Computed values

- Bi2PbSe4 (R-3m, rhombohedral): r²SCAN+rVV10 heat of formation -0.50 eV atom⁻¹
- InCsBr4 (Pnma, orthorhombic): r²SCAN+rVV10 atomic volume 39.4 Å3/atom
- YLa2Na (R-3m, rhombohedral): DFT (r2SCAN) crystallographic density Dx 4.36 g/cm3, cohesive energy 3.20 eV atom⁻¹, Fermi-level density of states 0.70 per eV per atom
- Hg2Ga4GeSiP8 (Pm), (010) surface: DFT (r2SCAN) surface formation energy 0.67 J/m^2
- CoCuO2 delafossite, temperature: 300: DFT (r2SCAN) r2SCAN-BTE phonon thermal conductivity at 300 K, maximised over all directions 111.13 W/m-K, isotopically pure average lattice thermal conductivity at 300 K (r2SCAN, BTE) 111.13 W/m-K, r2SCAN BTE 4ph share of heat-carrying phonon scattering at T = 300 K 11.9 %, phonon mean free path at 50% cumulative lattice thermal conductivity at 300 K (BTE, r2SCAN) 128.4 nm, lattice thermal conductivity along the a axis at 300 K from the Boltzmann transport equation with r2SCAN 107.31 W/m-K, b-axis κl at T = 300 K obtained by solving the BTE with the r²SCAN functional 107.31 W/m-K
- AlScO3 (R3m, rhombohedral): HSEsol heat of formation -3.50 eV atom⁻¹
- In2Ir4Nb3Sb3 (P-43m, cubic): r²SCAN+rVV10 crystallographic density Dx 11.35 g/cm3, E_compound − E_competing phases -3 meV/atom, cohesive energy 5.90 eV atom⁻¹
- cubic SrVO3 (Pm-3m), (211) surface, another cut: DFT (r2SCAN) surface formation energy 1.77 J/m^2